1. cubic ScCu4In (space group No. 216), +2.4% axial strain along [001] at fixed cross-section: r2SCAN mean nearest-neighbor separation 2.622 Å, shortest In–X distance (X in the first shell) 2.912 Å, maximum first-shell In–neighbour separation r_max 3.062 Å
2. rhombohedral Ge3InGaTe6 (space group No. 160), lattice parameters set to Ge3BiGaTe6 values: r²SCAN+rVV10 mean nearest-neighbor separation 2.831 Å, mean distance d_avg of the 6 nearest atoms from the In site 2.981 Å
3. cubic TaRuBi (space group No. 216), lattice parameters set to TaRuSb values: r2SCAN mean nearest-neighbor separation 2.666 Å, mean distance d_avg of the 4 nearest atoms from the Bi site 2.666 Å
4. cubic K2NaBi (space group No. 216), lattice parameters set to K2NaSb values: HSE06 mean nearest-neighbor separation 3.519 Å, mean distance d_avg of the 8 nearest atoms from the Bi site 3.519 Å
5. cubic Sr2ScAuO6 (space group No. 225), lattice parameters set to Ba2ScAuO6 values: r2SCAN mean nearest-neighbor separation 2.190 Å, mean distance d_avg of the 12 nearest atoms from the Sr site 2.895 Å
6. rutile molybdenum dioxide (space group No. 136), sheared by +1.2% between the [110] and [001] axes: r2SCAN mean nearest-neighbor separation 1.998 Å, shortest O–X distance (X in the first shell) 1.998 Å, maximum first-shell O–neighbour separation r_max 2.050 Å
7. orthorhombic NiSi (nickel monosilicide) (space group No. 59), sheared by +1.12% between the [001] and [010] axes: r2SCAN mean nearest-neighbor separation 2.330 Å, shortest Ni–X distance (X in the first shell) 2.330 Å, maximum first-shell Ni–neighbour separation r_max 2.661 Å
8. Y2SeH4 (space group R-3m), on the lattice of Y2SH4: r2SCAN mean nearest-neighbor separation 2.259 Å, mean distance d_avg of the 14 nearest atoms from the Se site 2.938 Å
9. monoclinic Ca4Mg2Sb3As (space group No. 8), lattice parameters set to Sr4Mg2Sb3As values: r2SCAN mean nearest-neighbor separation 2.974 Å, average first-shell bond length around the Ca site 3.401 Å
10. MoAu (space group Pmmn), on the lattice of TaAu: r2SCAN mean nearest-neighbor separation 2.788 Å, mean distance d_avg of the 12 nearest atoms from the Mo site 2.909 Å
11. trigonal In2Al4P3Sb3 (space group No. 156), lattice parameters set to In2Ga4P3Sb3 values: r2SCAN mean nearest-neighbor separation 2.479 Å, mean distance d_avg of the 4 nearest atoms from the Al site 2.551 Å
12. tetragonal In2GeTe (space group No. 122), +1.6% biaxial (001) strain at constant perpendicular cell length: r2SCAN mean nearest-neighbor separation 2.727 Å, shortest In–X distance (X in the first shell) 2.643 Å, maximum first-shell In–neighbour separation r_max 2.977 Å